Calculated properties

compound & system & functional & Hg-N(amino) bond length [Å] & d$_{min}$(Hg–OH2) [Å] & maximum Hg–O(water) bond length [Å] \\
\hline
dication [Hg(NH$_{2}$OH)(H$_{2}$O)$_{5}$]²⁺ in water & distorted octahedral, singlet, ligand bound by 1 amine N, protonated at O on N; ligand, in any protonation state: hydroxylamine & B3LYP-D4/C-PCM with no outer waters & 2.235 & 2.299 & 2.680 \\